Relaxed structures from a DFT study of these cases:
- an O vacancy with added F near the interface of monoclinic HfO2(001) on amorphous SiO2
- an O vacancy near the interface of monoclinic HfO2(001) on amorphous SiO2

They can include metastable forms and reference structures, such as a clean host or a free molecule. Learned potentials proposed many of the starting structures, and made any amorphous part.

A periodic cell (FHf50O177Si39, charge +1), relaxed in r2SCAN:
267
Lattice="11.4649 0 0 0.1224 11.5557 0 0 0 26.6217" pbc="T T T"
O 10.509 1.838 0.106
O 0.533 4.104 0.069
O 2.878 8.664 0.089
O 7.925 8.8 0.09
O 3.466 11.341 0.097
O 1.214 6.772 0.239
O 6.168 4.226 0.32
O 2.791 2.311 0.515
O 9.647 5.306 0.514
O 0.584 9.335 0.502
O 7.461 0.231 0.633
Hf 5.684 11.414 0.688
F 5.338 7.086 0.779
Hf 10.011 9.025 0.965
Hf 3.256 6.748 1.063
Hf 0.79 2.232 1.228
Hf 7.789 4.47 1.249
Hf 9.137 0.773 1.402
Hf 4.753 3.194 1.39
Hf 2.418 10.12 1.549
Hf 0.076 5.561 1.595
Hf 6.88 8.019 1.715
O 1.201 0.317 1.777
O 8.316 2.662 1.803
O 3.657 4.903 1.779
O 5.871 9.707 1.883
O 10.623 7.358 2.009
O 5.479 1.44 2.362
O 7.73 6.168 2.427
O 10.135 10.665 2.402
O 0.904 3.784 2.551
O 3.288 8.348 2.561
O 10.823 1.736 2.741
O 1.729 6.278 2.745
O 8.578 8.663 2.714
O 6.314 4.001 2.828
O 3.88 10.953 2.774
O 3.546 2.845 3.226
O 10.309 5.106 3.222
O 8.152 0.547 3.285
O 1.258 9.734 3.268
O 5.854 7.546 3.438
Hf 7.152 2.278 3.7
Hf 2.625 4.595 3.715
Hf 9.497 6.966 3.73
Hf 0.343 11.554 3.667
Hf 4.839 9.344 3.758
Hf 3.981 1.048 4.039
Hf 1.773 7.938 4.146
Hf 8.672 10.307 4.118
Hf 10.863 3.332 4.175
Hf 6.314 5.665 4.181
O 1.945 0.776 4.408
O 8.861 3.027 4.505
O 4.324 5.363 4.485
O 6.658 10 4.457
O 11.235 7.534 4.559
O 5.873 1.303 5.034
O 10.556 10.547 5.049
O 1.318 3.623 5.103
O 8.22 5.922 5.099
O 3.651 8.243 5.152
O 11.157 1.465 5.339
O 4.38 10.718 5.347
O 6.607 3.775 5.39
O 2.061 6.071 5.39
O 8.96 8.377 5.364
O 3.602 2.039 5.902
O 1.365 8.964 5.915
O 8.281 11.293 5.925
O 10.5 4.381 5.954
O 5.954 6.595 6.036
Hf 1.6 1.725 6.301
Hf 6.279 10.948 6.311
Hf 8.482 4.043 6.362
Hf 3.926 6.344 6.386
Hf 10.852 8.609 6.358
Hf 9.91 0.408 6.727
Hf 5.324 2.74 6.731
Hf 0.777 5.053 6.8
Hf 7.699 7.337 6.799
Hf 3.113 9.644 6.758
O 2.146 11.434 7.041
O 8.976 2.228 7.132
O 4.376 4.527 7.142
O 6.722 9.114 7.101
O 11.324 6.849 7.233
O 10.886 10.261 7.644
O 6.213 1.033 7.658
O 1.657 3.339 7.711
O 8.578 5.641 7.762
O 4.008 7.942 7.764
O 4.783 10.505 7.934
O 0.104 1.275 7.95
O 7.021 3.611 8
O 2.446 5.905 8.033
O 9.353 8.182 8.027
O 8.829 0.069 8.519
O 4.281 2.421 8.542
O 2.007 9.285 8.505
O 11.157 4.696 8.619
O 6.668 7.02 8.677
Hf 7.915 1.861 8.919
Hf 1.092 11.102 8.89
Hf 3.326 4.2 8.988
Hf 5.668 8.795 8.956
Hf 10.232 6.505 9.08
Hf 4.703 0.587 9.298
Hf 0.163 2.883 9.384
Hf 9.382 9.816 9.37
Hf 7.101 5.194 9.451
Hf 2.496 7.544 9.468
O 2.708 0.24 9.67
O 7.393 9.524 9.726
O 9.64 2.425 9.871
O 5.096 4.877 9.865
O 0.531 7.087 9.922
O 11.265 10.117 10.206
O 6.594 0.83 10.256
O 2.029 3.166 10.305
O 8.972 5.367 10.398
O 4.437 7.722 10.393
O 0.462 0.982 10.547
O 7.336 3.281 10.543
O 5.137 10.222 10.516
O 2.833 5.595 10.638
O 9.691 7.913 10.72
O 4.319 1.605 11.076
O 2.116 8.831 11.107
O 8.97 10.947 11.136
O 11.256 3.854 11.262
Hf 2.312 1.199 11.542
O 6.718 6.1 11.517
Hf 9.217 3.611 11.605
Hf 4.71 5.905 11.645
Hf 7.06 10.452 11.612
Hf 0.116 8.242 11.717
Hf 6.132 2.183 11.807
Hf 10.753 11.528 11.84
Hf 3.861 9.456 11.912
Hf 1.556 4.582 12.045
Hf 8.41 7.018 12.39
O 7.525 8.748 12.37
O 3.029 11.132 12.355
O 5.007 3.842 12.493
O 1.465 6.868 12.573
O 10.999 9.823 12.71
O 9.641 1.65 12.798
O 7.216 0.657 12.883
O 2.54 2.878 12.853
O 4.012 7.697 13.006
O 0.704 0.652 13.142
O 7.609 3.062 13.058
O 9.354 4.929 13.095
O 5.462 10.496 13.091
O 10.483 7.063 13.167
O 3.285 5.382 13.278
O 4.775 1.579 13.616
Si 3.997 3.087 13.555
Si 2.715 6.876 13.6
Si 8.253 1.695 13.658
O 0.475 4.772 13.662
Si 10.589 5.58 13.945
Si 5.034 0.029 14.255
O 1.6 9.819 14.262
O 8.066 6.922 14.359
Si 0.841 11.29 14.468
O 10.791 11.038 15.042
O 3.888 3.519 15.061
O 2.291 7.398 15.074
O 3.933 10.999 15.092
O 8.209 1.665 15.28
O 6.144 0.235 15.396
O 10.407 5.401 15.543
Si 1.59 8.791 15.534
O 8.938 9.133 15.513
O 1.537 0.415 15.71
Si 8.214 7.682 15.76
O 11.498 8.637 15.918
Si 10.333 9.783 15.979
Si 6.893 1.379 16.243
Si 2.902 11.108 16.318
O 6.001 2.733 16.426
O 6.753 7.872 16.402
Si 4.609 3.581 16.493
O 2.412 9.592 16.695
O 4.793 5.156 16.787
O 9.028 6.931 16.974
Si 10.249 5.881 17.077
O 3.531 2.965 17.514
O 10.214 10.326 17.479
O 3.424 0.31 17.577
O 0.144 6.6 17.579
O 4.558 7.716 17.64
O 7.208 0.783 17.71
Si 6.065 8.33 17.774
Si 4.193 6.154 17.921
O 6.296 9.918 17.863
O 2.612 5.984 18.085
O 10.006 4.706 18.211
Si 3.076 1.687 18.372
O 1.498 1.697 18.683
Si 7.026 11.081 18.719
Si 1.209 6.372 18.765
Si 10.058 10.575 19.053
O 6.636 7.713 19.179
O 4.944 5.688 19.275
O 10.736 0.364 19.44
O 8.462 10.669 19.369
O 1.371 7.713 19.636
O 3.969 1.736 19.701
Si 10.711 4.386 19.669
O 0.66 5.178 19.708
Si 0.375 1.468 19.833
O 10.76 9.366 19.883
O 5.95 11.391 19.884
O 11.005 2.834 19.965
Si 6.127 6.454 20.055
O 7.371 5.472 20.311
O 1.82 10.14 20.448
Si 0.739 8.921 20.474
Si 4.817 0.794 20.691
O 9.797 4.871 20.919
O 1.174 1.017 21.196
O 5.828 1.731 21.523
Si 8.329 5.031 21.533
O 5.473 6.84 21.502
O 3.675 0.003 21.568
Si 2.191 11.256 21.578
O 5.194 4.208 22.008
O 0.544 8.489 22.034
O 7.739 3.622 22.141
Si 6.242 3.022 22.37
Si 5.038 5.718 22.583
O 8.316 6.214 22.674
O 1.702 10.626 23.02
O 3.571 5.885 23.185
Si 0.741 9.342 23.387
O 6.086 2.494 23.909
O 6.031 5.821 23.862
Si 7.41 6.619 23.965
O 10.771 9.804 23.959
O 7.103 8.18 24.233
O 10.139 0.705 24.332
O 11.274 2.987 24.422
O 1.747 4.707 24.417
O 8.273 10.425 24.502
O 3.558 1.444 24.598
Si 3.261 5.199 24.626
O 1.337 8.407 24.575
O 10.731 5.504 24.754
Si 9.806 10.771 24.795
Si 4.839 2.442 24.907
O 4.173 3.9 24.973
Si 0.355 4.364 25.07
Si 11.11 1.611 25.204
O 8.16 6.063 25.299
Si 7.263 9.418 25.277
O 1.142 1.065 25.675
O 5.936 10.194 25.727
O 3.499 6.199 25.824
Si 9.7 6.225 25.759
Si 2.774 1.107 25.976
O 10.184 7.724 26.007
Si 1.38 8.261 26.169
O 5.257 1.845 26.382
O 9.964 10.765 26.419

A periodic cell (FHf50O177Si39, net moment 1 μB), relaxed in r2SCAN:
267
Lattice="11.4649 0 0 0.1224 11.5557 0 0 0 26.6217" pbc="T T T"
O 10.493 1.851 0.1
O 0.524 4.117 0.067
O 2.859 8.675 0.081
O 7.908 8.808 0.105
O 3.449 11.353 0.076
O 1.194 6.783 0.226
O 6.165 4.24 0.322
O 2.772 2.327 0.503
O 9.641 5.314 0.514
O 0.56 9.35 0.478
O 7.435 0.239 0.638
Hf 5.654 11.416 0.715
F 5.328 7.102 0.778
Hf 9.993 9.035 0.971
Hf 3.238 6.762 1.073
Hf 0.775 2.249 1.227
Hf 7.784 4.486 1.258
Hf 9.113 0.785 1.4
Hf 4.751 3.209 1.401
Hf 2.398 10.137 1.543
Hf 0.084 5.581 1.605
Hf 6.854 8.031 1.75
O 1.183 0.337 1.753
O 8.308 2.674 1.804
O 3.667 4.918 1.786
O 5.851 9.72 1.894
O 10.604 7.364 1.994
O 5.477 1.452 2.365
O 7.726 6.175 2.437
O 10.106 10.68 2.39
O 3.301 8.359 2.538
O 0.902 3.794 2.552
O 10.809 1.749 2.735
O 1.736 6.296 2.738
O 8.569 8.67 2.723
O 3.864 10.987 2.74
O 6.308 4.008 2.833
O 3.538 2.852 3.223
O 10.315 5.116 3.229
O 1.204 9.751 3.212
O 8.14 0.557 3.288
O 5.827 7.533 3.448
Hf 0.332 11.552 3.647
Hf 7.145 2.287 3.707
Hf 2.623 4.612 3.719
Hf 9.507 6.98 3.738
Hf 4.774 9.344 3.773
Hf 3.975 1.05 4.035
Hf 8.652 10.313 4.121
Hf 10.863 3.335 4.171
Hf 6.311 5.672 4.193
Hf 1.838 7.997 4.168
O 1.936 0.778 4.399
O 8.861 3.031 4.506
O 4.328 5.337 4.503
O 11.234 7.582 4.54
O 6.648 10.002 4.466
O 5.87 1.314 5.036
O 10.553 10.547 5.047
O 1.314 3.615 5.1
O 8.233 5.918 5.105
O 3.759 8.134 5.222
O 11.15 1.468 5.338
O 6.613 3.767 5.396
O 2.057 6.049 5.389
O 8.945 8.379 5.372
O 4.392 10.764 5.356
O 3.596 2.045 5.902
O 8.282 11.303 5.927
O 10.502 4.374 5.959
O 1.373 8.922 5.956
O 5.974 6.554 6.066
Hf 1.597 1.72 6.289
Hf 10.855 8.604 6.344
Hf 6.278 10.935 6.307
Hf 8.485 4.043 6.359
Hf 3.921 6.343 6.395
Hf 9.915 0.406 6.717
Hf 5.322 2.734 6.727
Hf 3.13 9.64 6.715
Hf 0.783 5.048 6.789
Hf 7.704 7.33 6.799
O 2.143 11.428 7.029
O 8.98 2.227 7.135
O 6.73 9.103 7.115
O 4.385 4.51 7.163
O 11.312 6.832 7.224
O 10.887 10.26 7.641
O 6.217 1.033 7.663
O 1.659 3.334 7.712
O 8.583 5.636 7.773
O 4.016 7.933 7.799
O 0.107 1.272 7.948
O 4.791 10.5 7.936
O 7.025 3.609 8.005
O 2.443 5.901 8.039
O 9.361 8.177 8.034
O 8.832 0.066 8.52
O 4.278 2.407 8.547
O 2.019 9.285 8.502
O 11.16 4.69 8.626
O 6.678 7.017 8.697
Hf 7.917 1.857 8.911
Hf 1.103 11.088 8.873
Hf 3.331 4.192 8.981
Hf 5.67 8.789 8.953
Hf 10.239 6.498 9.072
Hf 4.713 0.576 9.29
Hf 0.169 2.875 9.375
Hf 7.106 5.189 9.446
Hf 9.386 9.815 9.358
Hf 2.506 7.55 9.454
O 2.715 0.232 9.67
O 7.4 9.521 9.732
O 9.644 2.42 9.875
O 5.101 4.871 9.874
O 0.535 7.095 9.914
O 11.267 10.109 10.202
O 6.6 0.822 10.259
O 2.03 3.156 10.307
O 8.972 5.366 10.409
O 4.441 7.716 10.412
O 0.468 0.973 10.542
O 7.34 3.275 10.544
O 5.143 10.215 10.52
O 2.834 5.585 10.64
O 9.693 7.905 10.729
O 4.326 1.599 11.079
O 2.119 8.834 11.107
O 8.975 10.943 11.139
O 11.26 3.852 11.265
Hf 2.32 1.192 11.53
O 6.72 6.096 11.53
Hf 9.223 3.61 11.599
Hf 4.712 5.905 11.639
Hf 7.067 10.444 11.608
Hf 0.121 8.242 11.706
Hf 6.137 2.178 11.802
Hf 10.758 11.524 11.828
Hf 3.861 9.452 11.911
Hf 1.562 4.575 12.036
Hf 8.419 7.012 12.377
O 7.535 8.743 12.376
O 3.037 11.132 12.365
O 5.011 3.834 12.501
O 1.467 6.871 12.57
O 11.013 9.825 12.71
O 9.647 1.642 12.802
O 2.541 2.872 12.849
O 7.217 0.652 12.887
O 4.008 7.708 13.025
O 0.706 0.653 13.138
O 7.614 3.059 13.058
O 9.363 4.922 13.099
O 5.47 10.486 13.096
O 10.489 7.062 13.172
O 3.289 5.385 13.28
Si 3.998 3.075 13.549
O 4.776 1.57 13.621
Si 2.713 6.876 13.598
Si 8.257 1.691 13.654
O 0.488 4.773 13.665
Si 10.598 5.577 13.941
Si 5.035 0.021 14.252
O 1.602 9.817 14.266
O 8.073 6.918 14.36
Si 0.842 11.289 14.458
O 10.793 11.043 15.042
O 3.873 3.501 15.059
O 2.281 7.392 15.077
O 3.939 10.988 15.098
O 8.208 1.664 15.279
O 6.141 0.232 15.4
O 10.412 5.396 15.543
Si 1.588 8.79 15.536
O 8.937 9.14 15.513
O 1.539 0.414 15.703
Si 8.22 7.683 15.753
O 11.496 8.644 15.928
Si 10.331 9.79 15.976
Si 6.891 1.381 16.236
Si 2.901 11.106 16.313
O 5.999 2.739 16.42
O 6.762 7.872 16.406
Si 4.604 3.581 16.482
O 2.409 9.591 16.698
O 4.78 5.16 16.766
O 9.039 6.94 16.973
Si 10.255 5.884 17.072
O 3.535 2.972 17.52
O 10.205 10.341 17.475
O 3.418 0.314 17.573
O 0.155 6.598 17.573
O 4.562 7.716 17.637
O 7.2 0.792 17.71
Si 6.07 8.332 17.773
Si 4.197 6.154 17.912
O 6.295 9.921 17.864
O 2.618 5.987 18.102
O 10.007 4.719 18.217
Si 3.074 1.691 18.369
O 1.494 1.709 18.678
Si 7.021 11.09 18.717
Si 1.211 6.381 18.767
Si 10.054 10.59 19.048
O 6.634 7.718 19.181
O 4.963 5.677 19.254
O 10.731 0.379 19.435
O 8.459 10.683 19.369
O 1.367 7.729 19.629
O 3.962 1.737 19.701
Si 10.708 4.4 19.677
O 0.655 5.196 19.718
Si 0.374 1.48 19.831
O 10.757 9.381 19.875
O 5.945 11.397 19.883
O 11.007 2.848 19.965
Si 6.126 6.455 20.053
O 7.374 5.481 20.314
O 1.817 10.153 20.442
Si 0.735 8.935 20.471
Si 4.814 0.802 20.694
O 9.793 4.878 20.928
O 1.174 1.028 21.191
O 5.827 1.741 21.518
Si 8.324 5.043 21.545
O 5.452 6.84 21.489
O 3.672 0.01 21.569
Si 2.187 11.265 21.579
O 5.186 4.215 22.001
O 0.534 8.504 22.027
O 7.731 3.633 22.146
Si 6.233 3.031 22.377
Si 5.026 5.724 22.583
O 8.307 6.231 22.675
O 1.692 10.634 23.014
O 3.559 5.895 23.181
Si 0.725 9.354 23.387
O 6.074 2.5 23.909
O 6.026 5.828 23.852
O 10.754 9.824 23.945
Si 7.401 6.631 23.975
O 7.086 8.187 24.247
O 10.118 0.718 24.328
O 11.255 3.002 24.419
O 1.734 4.714 24.41
O 8.256 10.425 24.503
O 3.546 1.464 24.591
Si 3.246 5.212 24.629
O 1.322 8.414 24.565
O 10.721 5.518 24.753
Si 9.786 10.782 24.795
Si 4.827 2.455 24.915
O 4.168 3.917 24.957
Si 0.342 4.376 25.072
Si 11.091 1.624 25.202
O 8.152 6.06 25.296
Si 7.247 9.426 25.299
O 1.127 1.075 25.65
O 5.918 10.204 25.737
O 3.485 6.212 25.822
Si 9.691 6.235 25.765
Si 2.757 1.123 25.969
O 10.16 7.74 25.994
Si 1.363 8.273 26.164
O 5.241 1.863 26.386
O 9.946 10.777 26.414

A periodic cell (FHf50O177Si39, net moment 1 μB), relaxed in r2SCAN:
267
Lattice="11.4649 0 0 0.1224 11.5557 0 0 0 26.6217" pbc="T T T"
O 10.491 1.844 0.097
O 0.524 4.077 0.07
O 2.911 8.643 0.113
O 7.92 8.836 0.086
O 3.453 11.336 0.093
O 1.166 6.713 0.187
O 6.214 4.106 0.313
F 5.865 6.699 0.329
O 2.781 2.318 0.531
O 9.64 5.306 0.512
O 0.601 9.289 0.516
O 7.46 0.281 0.579
Hf 5.69 11.417 0.675
Hf 3.791 6.899 0.976
Hf 9.981 9.004 0.961
Hf 0.775 2.237 1.229
Hf 7.805 4.469 1.261
Hf 9.127 0.773 1.393
Hf 4.741 3.21 1.395
Hf 0.148 5.596 1.58
Hf 6.78 7.973 1.631
Hf 2.385 10.108 1.557
O 1.177 0.313 1.777
O 8.337 2.668 1.835
O 3.758 5.03 1.798
O 5.902 9.769 1.893
O 10.613 7.36 2.001
O 5.464 1.451 2.354
O 7.716 6.162 2.45
O 10.116 10.665 2.399
O 0.919 3.776 2.546
O 3.242 8.356 2.581
O 10.809 1.745 2.742
O 8.54 8.653 2.702
O 6.312 3.999 2.838
O 3.853 10.957 2.778
O 1.632 6.256 2.867
O 3.535 2.873 3.206
O 10.293 5.104 3.211
O 8.115 0.528 3.264
O 1.233 9.746 3.285
O 5.806 7.51 3.414
Hf 0.199 0.004 3.662
Hf 7.151 2.274 3.695
Hf 2.619 4.638 3.71
Hf 9.469 6.964 3.697
Hf 4.823 9.342 3.731
Hf 3.964 1.065 4.016
Hf 1.751 7.932 4.135
Hf 8.648 10.282 4.09
Hf 10.855 3.36 4.152
Hf 6.309 5.663 4.181
O 1.93 0.797 4.399
O 8.855 3.018 4.519
O 4.321 5.35 4.525
O 6.64 9.97 4.472
O 11.203 7.554 4.561
O 5.854 1.303 5.027
O 10.529 10.546 5.043
O 1.306 3.643 5.101
O 8.211 5.917 5.111
O 3.642 8.245 5.158
O 11.146 1.464 5.34
O 4.364 10.721 5.338
O 6.602 3.77 5.401
O 2.064 6.082 5.432
O 8.933 8.38 5.367
O 3.589 2.056 5.891
O 1.349 8.967 5.926
O 8.261 11.302 5.911
O 10.493 4.384 5.957
O 5.951 6.612 6.038
Hf 1.585 1.735 6.285
Hf 10.837 8.611 6.342
Hf 6.265 10.948 6.294
Hf 8.477 4.046 6.356
Hf 3.924 6.35 6.391
Hf 9.891 0.408 6.705
Hf 5.31 2.742 6.72
Hf 3.101 9.647 6.74
Hf 0.77 5.059 6.791
Hf 7.694 7.341 6.79
O 2.134 11.443 7.034
O 8.969 2.23 7.138
O 6.718 9.122 7.114
O 4.38 4.535 7.163
O 11.311 6.851 7.237
O 10.872 10.271 7.64
O 6.202 1.041 7.655
O 1.649 3.347 7.712
O 8.57 5.647 7.772
O 3.999 7.953 7.771
O 0.093 1.284 7.949
O 4.773 10.512 7.93
O 7.015 3.617 8.006
O 9.345 8.187 8.032
O 2.442 5.909 8.052
O 8.812 0.069 8.513
O 4.265 2.419 8.539
O 2 9.293 8.507
O 11.146 4.699 8.625
O 6.654 7.021 8.684
Hf 7.907 1.864 8.91
Hf 5.662 8.8 8.946
Hf 1.081 11.107 8.874
Hf 3.319 4.202 8.985
Hf 10.226 6.509 9.073
Hf 4.698 0.589 9.286
Hf 0.155 2.885 9.374
Hf 7.095 5.197 9.443
Hf 9.375 9.824 9.356
Hf 2.49 7.551 9.458
O 2.701 0.24 9.668
O 7.389 9.52 9.733
O 9.632 2.426 9.875
O 5.091 4.875 9.875
O 0.525 7.094 9.924
O 11.255 10.119 10.202
O 6.585 0.829 10.254
O 2.018 3.165 10.305
O 8.96 5.374 10.409
O 4.425 7.723 10.397
O 0.456 0.982 10.544
O 7.33 3.283 10.544
O 5.131 10.223 10.514
O 2.826 5.592 10.646
O 9.685 7.913 10.727
O 4.313 1.61 11.073
O 2.107 8.838 11.111
O 8.963 10.953 11.134
O 11.249 3.858 11.264
Hf 2.309 1.197 11.53
O 6.71 6.107 11.527
Hf 9.211 3.616 11.599
Hf 4.704 5.908 11.642
Hf 7.057 10.448 11.606
Hf 0.112 8.246 11.712
Hf 6.126 2.184 11.799
Hf 10.746 11.529 11.831
Hf 3.852 9.457 11.905
Hf 1.552 4.579 12.038
Hf 8.412 7.018 12.375
O 7.531 8.751 12.377
O 3.028 11.136 12.36
O 5.002 3.838 12.502
O 1.461 6.876 12.578
O 10.996 9.829 12.713
O 9.636 1.647 12.802
O 2.531 2.875 12.848
O 7.207 0.657 12.883
O 4.007 7.705 13.011
O 0.694 0.652 13.142
O 7.602 3.063 13.057
O 9.354 4.923 13.102
O 5.461 10.489 13.09
O 10.482 7.062 13.166
O 3.283 5.385 13.283
Si 3.988 3.077 13.55
O 4.767 1.571 13.613
Si 2.713 6.878 13.599
Si 8.245 1.696 13.653
O 0.478 4.774 13.665
Si 10.59 5.58 13.942
Si 5.029 0.024 14.248
O 1.598 9.818 14.264
O 8.075 6.92 14.356
Si 0.836 11.289 14.463
O 3.861 3.488 15.063
O 2.296 7.398 15.079
O 3.934 10.985 15.09
O 10.793 11.034 15.06
O 8.199 1.667 15.277
O 6.134 0.236 15.396
O 10.416 5.406 15.545
Si 1.592 8.791 15.534
O 8.94 9.131 15.53
O 1.54 0.419 15.701
Si 8.216 7.676 15.755
O 11.5 8.627 15.917
Si 10.339 9.775 15.99
Si 6.884 1.381 16.238
Si 2.901 11.111 16.311
O 5.991 2.737 16.426
O 6.751 7.868 16.389
Si 4.596 3.58 16.485
O 4.765 5.163 16.749
O 2.405 9.598 16.697
O 9.02 6.92 16.976
Si 10.249 5.879 17.078
O 3.532 2.978 17.531
O 10.234 10.304 17.498
O 3.431 0.32 17.564
O 0.136 6.608 17.593
O 4.558 7.719 17.633
O 7.203 0.784 17.707
Si 6.071 8.325 17.763
Si 4.189 6.156 17.9
O 6.308 9.911 17.86
O 2.608 5.998 18.088
O 10.014 4.697 18.208
Si 3.085 1.687 18.375
O 1.507 1.689 18.692
Si 7.032 11.08 18.716
Si 1.205 6.378 18.773
Si 10.068 10.569 19.068
O 4.96 5.666 19.234
O 6.646 7.696 19.159
O 10.745 0.361 19.445
O 8.469 10.674 19.367
O 1.365 7.715 19.65
O 3.983 1.728 19.7
Si 10.715 4.38 19.669
O 0.663 5.176 19.709
Si 0.386 1.462 19.844
O 10.761 9.369 19.918
O 5.954 11.381 19.881
O 11.017 2.83 19.966
Si 6.133 6.433 20.029
O 7.372 5.448 20.29
Si 0.745 8.919 20.505
O 1.825 10.139 20.461
Si 4.828 0.789 20.696
O 9.795 4.862 20.913
O 1.184 1.013 21.206
O 5.846 1.722 21.521
Si 8.325 5.027 21.527
O 5.46 6.83 21.461
O 3.685 0.001 21.57
Si 2.201 11.251 21.595
O 5.199 4.203 21.971
O 7.738 3.62 22.144
O 0.571 8.484 22.061
Si 6.238 3.022 22.371
Si 5.035 5.712 22.552
O 8.304 6.227 22.64
O 1.724 10.621 23.034
O 3.562 5.86 23.138
Si 0.769 9.333 23.425
O 6.028 5.829 23.825
O 6.048 2.515 23.906
Si 7.412 6.62 23.953
O 10.793 9.806 23.965
O 7.116 8.182 24.223
O 10.153 0.706 24.327
O 11.308 2.99 24.412
O 1.759 4.751 24.452
O 8.291 10.427 24.49
O 3.518 1.489 24.594
Si 3.272 5.248 24.622
O 1.373 8.41 24.607
O 10.729 5.495 24.75
Si 9.822 10.771 24.801
Si 4.808 2.471 24.919
O 4.17 3.945 25.014
Si 0.364 4.372 25.083
Si 11.113 1.621 25.205
O 8.17 6.028 25.256
Si 7.275 9.424 25.27
O 1.136 1.066 25.691
O 3.569 6.332 25.73
O 5.934 10.191 25.704
Si 9.696 6.214 25.757
Si 2.771 1.115 25.99
O 10.134 7.728 25.989
Si 1.414 8.193 26.207
O 5.207 1.836 26.375
O 9.982 10.764 26.422
